Calculated properties

| Compound | Symmetry | Functional | Energy of mixing from HfZrSi2O8 and HfZrGe2O8 in the I-4m2 structure [meV/atom] |
|---|---|---|---|
| HfZrSiGeO₈ | I4̄m2, No. 119 | SCAN | 9.435 |